Simulation summary

When magnesium metagermanate ilmenite is calculated with r2SCAN meta-GGA, the electron band mass is 0.37 mₑ.

When NaCl-type strontium telluride (+1.6% isotropic strain within the (001) plane) is calculated with DFT (PBE) (remark: doubtful), the electron band mass is 0.33 mₑ.